Formula  Symmetry  Case  Theory  M<sub>tot</sub> per cell [μB]  Largest local magnetic moment (spin contribution) [μB]
MoOCl4  I4  V substituting for Mo, 1 in 4  r²SCAN+D3(BJ)  1  0.425